RPBE//r2SCAN+rVV10 run on W(110) with 0.9 F per nm² on its terrace, etch step *WOF + *F → WOF2(g) (the W is an adatom, and takes F from the terrace), 1.13 nm² cell (remark: not checked against measurements; a higher saddle may lie on the way; a structure isn't fully relaxed; its electronic state is in doubt; the open-shell product is less sure) finished: largest cumulative energy rise from any state to a later one on the reaction and desorption pathway = 3.82 eV
BEEF-vdW on rescaled rev-vdW-DF2 geometries run on outward diffusion of O at the stepped Ir(211) surface, the most weakly bound atom of an adsorbed layer of 5.5 O atoms/nm² (4 per cell), with the others left on the surface, from its most stable site up to 2.15 Å deep to that on the surface (remark: not checked against measurements; the highest saddle may be that of a move along the surface; the saddle leads to a state with a displaced host atom) finished: overall energy barrier without zero-point correction = 0.00 eV
rev-vdW-DF2//r2SCAN+rVV10 run on (101)-oriented α-cristobalite SiO2 with 4.9 single surface silanol groups per square nanometer, etch step (*O)3SiCl + HCl(g) + H2O(g) → (*O)2SiCl2 + *OH + H2O(g) (HCl breaking the Si-O back bond, with H2O as the proton's relay), simulation box with 1.63 nm² in-plane area (remark: r2SCAN+rVV10 missed its lab check on barriers; a better way to the gas may need less; a higher saddle may lie on the way; a lower path may exist; a proton is already shared or passed in the adsorbed state) finished: max(E_later − E_earlier) over all pairs of states on the reaction pathway, desorption included = 2.24 eV
rev-vdW-DF2 run on H migration toward the Al-terminated (100) face of NiAl from below, 1.5 H nm⁻², initial state: lowest-energy site 2.15–4.3 Å deep, final state: lowest-energy site ≤ 2.15 Å deep (remark: not checked against measurements) finished: overall energy barrier without zero-point correction = 0.41 eV, change in the energy barrier on including zero-point energy = -0.02 eV, pre-exponential factor at 300 °C = 9e+12 s⁻¹
RPBE//r2SCAN+rVV10 run on (110) ZnF2 with one additional ZnF2 unit, ligand transfer F* + SiCl2(CH3)2 → Cl* + SiFCl(CH3)2, which hands Cl to the added Zn atom (originally bonded to 5 F), periodic surface cell, 1.65 nm² in area (remark: r2SCAN+rVV10 missed its lab check on barriers; the product has a lower form) finished: largest cumulative energy rise from any state to a later one on the reaction and desorption pathway = 0.75 eV
r2SCAN+rVV10 on rescaled rev-vdW-DF2 geometries run on outward fluorine transport at the (10-11)-oriented ruthenium surface, 1.5 F nm⁻², initial state: lowest-energy site 2.15–4.3 Å deep, final state: lowest-energy site ≤ 2.15 Å deep (remark: not checked against measurements; metastable, as a structure with a displaced host atom lies lower; the saddle leads to a state with a displaced host atom) finished: overall energy barrier without zero-point correction = 0.70 eV
rev-vdW-DF2 run on migration of atomic carbon out toward the stepped (211) face of rhodium, 1.4 C atoms/nm², from the most stable subsurface site within 2.15 Å of the surface to the most stable surface site (remark: this method missed its lab check) finished: overall energy barrier without zero-point correction = 0.85 eV, change in the energy barrier on including zero-point energy = -0.01 eV, pre-exponential factor at 300 °C = 7e+12 s⁻¹
rev-vdW-DF2//r2SCAN+rVV10 run on amorphous Si2N2O with NH2, OH and NH surface densities of 1.7, 3.4 and 3.4 nm⁻², respectively, etch step (*N)(*O)2Si(OH) + H2O(g) + H2O(g) → (*N)(*O)Si(OH)2 + *OH + H2O(g) (H2O breaking the Si-O back bond, with a second H2O as the proton's relay), Si site with initial Si-O bond lengths of 1.62, 1.63 and 1.63 Å and Si-N of 1.71 Å, cleavage of the 1.63 Å bond, 1.18 nm² surface cell (remark: r2SCAN+rVV10 missed its lab check on barriers; a better way to the gas may need less; its edge-sharing tetrahedra may be unusually reactive; one patch of a glass that a learned potential made; one site of one small amorphous model; the surface is metastable, as it has a lower form) finished: max(E_later − E_earlier) over all pairs of states on the reaction pathway, desorption included = 1.58 eV
BEEF-vdW on rescaled rev-vdW-DF2 geometries run on outward chlorine transport at the (0001)-oriented titanium surface, 1.9 Cl atoms/nm², from the most stable subsurface site within 2.15 Å of the surface to the most stable surface site (remark: not checked against measurements; magnetic, but relaxed without spin) finished: overall energy barrier without zero-point correction = 0.10 eV
r2SCAN+rVV10 run on α-Al2O3(0001) bearing 15.3 bridging OH per nm² (hydroxylated), reaction O-H* + O-Zr(NEtMe)3* → (O)2Zr(NEtMe)2* + HNEtMe (later ligand exchange; following O-H* + Zr(NEtMe)4 → O-Zr(NEtMe)3* + HNEtMe; the grafted Zr is bonded to one O and two OH of the surface), simulation box cross-sectional area: 1.37 nm2 (remark: this method missed its lab check on barriers; the path ends above the lowest product, and the step's own rise may be far lower) finished: overall barrier E_b (biggest climb from any state to a downstream state, up to and including desorption) = 0.99 eV
r2SCAN+rVV10 on rescaled rev-vdW-DF2 geometries run on inward migration of O at the Si-terminated h-MoSi2(10-11) surface, 4 O adatoms per cell (5.6 per nm²), the least tightly bound one going from its lowest-energy adsorbed state to its lowest-energy absorbed state up to 2.15 Å deep, the rest staying on the surface (remark: not checked against measurements; the saddle leads to a state with a displaced host atom) finished: overall energy barrier without zero-point correction = 2.11 eV
rev-vdW-DF2//r2SCAN+rVV10 run on β-ZrF4(100) bearing one additional ZrF4 unit, ligand transfer F* + AlCl(CH3)2 → Cl* + AlF(CH3)2, which hands Cl to the added Zr atom (originally bonded to 6 F; already with 1 Cl in place of as many F), periodic surface cell, 1.54 nm² in area (remark: r2SCAN+rVV10 missed its lab check on barriers; a lower path may exist; a more strongly bound state lies off this path) finished: largest cumulative energy rise from any state to a later one on the reaction and desorption pathway = 1.63 eV
BEEF-vdW on rescaled rev-vdW-DF2 geometries run on outward nitrogen transport at the (111)-oriented molybdenum surface, 5.8 N/nm² adlayer (3/cell), weakest-bound atom, 2.15–4.3 Å deep → subsurface ≤ 2.15 Å deep, most stable site of each range, rest on the surface (remark: not checked against measurements) finished: overall energy barrier without zero-point correction = 1.22 eV
BEEF-vdW on rescaled rev-vdW-DF2 geometries run on H migration toward the Al-terminated (110) face of Al3Ti from below, 10.0 H/nm² adlayer (7/cell), weakest-bound atom, 2.15–5 Å deep → subsurface ≤ 2.15 Å deep, most stable site of each range, rest on the surface (remark: not checked against measurements) finished: overall energy barrier without zero-point correction = 0.94 eV
rev-vdW-DF2//r2SCAN+rVV10 run on monoclinic ZrO2(-111) with a hydroxylated surface: terminal OH 2.3 nm⁻², bridging OH 2.3 nm⁻², H2O 2.3 nm⁻², reaction O-H* + ZrCp(NMe2)3 → O-Zr(C5H5)(NMe2)2* + HNMe2 (first ligand exchange), slab model with a 1.33 nm² lateral cell (remark: r2SCAN+rVV10 missed its lab check on barriers; a lower path may exist; includes a rearrangement after desorption) finished: max(E_j − E_i) over all states i and later states j of the reaction path, including the desorbed state = 0.19 eV
RPBE//r2SCAN+rVV10 run on Pt(111) with O occupying fcc threefold hollows at quarter-monolayer coverage (2×2), etch step *Pt + *OH + HBr(g) → *Pt-Br + H2O(g) (HBr turning OH into H2O; once the site has reacted with 1 HBr), periodic surface cell, 1.07 nm² in area (remark: not checked against measurements; a higher saddle may lie on the way; its electronic state is in doubt; no saddle was found; the barrier from the intact adsorbed state is unknown) finished: largest cumulative energy rise from any state to a later one on the reaction and desorption pathway = 0.00 eV
RPBE//r2SCAN+rVV10 run on fluorinated bixbyite Y2O3(111), with 9.3 F per nm², etch step *YF2 + *O + HF(g) + HF(g) → *YF2-F + *O-H + HF(g) (HF splitting its H-F bond over YF2 and O, with a second HF as the proton's relay), at a site with one Y that starts bonded to O at 2.20, O at 2.22, O at 2.28, O at 2.33, F at 2.29 and F at 2.38 Å, 1.94 nm² cell (remark: not checked against measurements; no saddle was found; the barrier from the intact adsorbed state is unknown; the surface has many forms, and lower ones may exist) finished: max(E_later − E_earlier) over all pairs of states on the reaction pathway, desorption included = 0.55 eV
HSE06-D3(BJ)//r2SCAN+rVV10 run on bare (110)-oriented InP substrate, etch step *In + *PH2 + HF(g) → *In-F + PH3(g) (HF turning PH2 into PH3; once the site has reacted with 2 HF), simulation box with 1.47 nm² in-plane area (remark: not checked against measurements; a better way to the gas may need less; a higher saddle may lie on the way; the saddle covers only a later part of the step) finished: max(E_later − E_earlier) over all pairs of states on the reaction pathway, desorption included = 1.36 eV
RPBE on rescaled rev-vdW-DF2 geometries run on outward N diffusion step at the IrAl(110) surface terminated by Al and Ir, 5.9 N/nm² adlayer (3/cell), weakest-bound atom, 2.15–4.3 Å deep → subsurface ≤ 2.15 Å deep, most stable site of each range, rest on the surface (remark: not checked against measurements; the layer reconstructs the surface, and other reconstructions may be lower; a whole plane shifted sideways, so it may depend on the slab's size) finished: overall energy barrier without zero-point correction = 0.89 eV
r2SCAN+rVV10 on rescaled rev-vdW-DF2 geometries run on outward H diffusion step at the TiSi(210) surface terminated by Si and Ti, axes b < c < a, the most weakly bound atom of an adsorbed layer of 10.3 H atoms/nm² (10 per cell), with the others left on the surface, from its most stable site 2.15 to 4.3 Å deep to that up to 2.15 Å deep (remark: not checked against measurements; the saddle leads to a state with another adatom moved) finished: overall energy barrier without zero-point correction = 0.77 eV
RPBE on rescaled rev-vdW-DF2 geometries run on inward diffusion of F at the Cu(110) surface, 1.8 F atoms/nm², from its most stable site on the surface to that 2.15 to 4.3 Å deep (remark: not checked against measurements; has an imaginary mode, so a lower structure may lie near; a whole plane shifted sideways, so it may depend on the slab's size; the saddle leads to a state with a displaced host atom) finished: overall energy barrier without zero-point correction = 3.19 eV
r2SCAN+rVV10 on rescaled rev-vdW-DF2 geometries run on inward diffusion of F at the N-terminated ε-TaN(10-11) surface, 1.2 F atoms/nm², from its most stable site on the surface to that up to 2.15 Å deep (remark: not checked against measurements; the saddle leads to a state with a displaced host atom) finished: overall energy barrier without zero-point correction = 4.94 eV
RPBE on rescaled rev-vdW-DF2 geometries run on migration of the F atom deeper into ZrSi2 at its Si-terminated (021) surface, axes c < a < b, 1.6 F atoms/nm², from its most stable site up to 2.58 Å deep to that 2.58 to 5.16 Å deep (remark: not checked against measurements; the saddle leads to a state with a displaced host atom) finished: overall energy barrier without zero-point correction = 0.74 eV
rev-vdW-DF2//r2SCAN+rVV10 run on hydroxylated monoclinic HfO2(-111), with 2.3 terminal OH and 2.3 bridging OH per nm², reaction O-H* + Ru(EtCp)(dmpd) → O-Ru(EtCp)* + Hdmpd (first ligand exchange; dmpd = 2,4-dimethylpentadienyl), 1.31 nm² cell (remark: r2SCAN+rVV10 missed its lab check on barriers; the path ends above the lowest product, and the step's own rise may be far lower; the saddle may be that of another motion) finished: max(E_j − E_i) over all states i and later states j of the reaction path, including the desorbed state = 2.12 eV